- CsBi₂CuSe₄ (Cmc2₁, orthorhombic): DFT-PBE crystallographic density D_x 6.25 g/cm^3, energy relative to the most stable decomposition products 28 meV/atom, crystal binding energy relative to isolated atoms 3.01 eV per atom
- GdAlWO6 (Pc): r²SCAN+U crystallographic density D_x 7.35 g/cm^3
- HfO(OH)Cl (P3m1): DFT (r2SCAN) crystallographic density D_x 6.30 g/cm^3, energy relative to the most stable decomposition products 156 meV/atom, crystal binding energy relative to isolated atoms 5.55 eV per atom
- KNaCoO₃ (P2₁, monoclinic): r²SCAN+rVV10 crystallographic density D_x 2.98 g/cm^3, energy relative to the most stable decomposition products 49 meV/atom, crystal binding energy relative to isolated atoms 4.07 eV per atom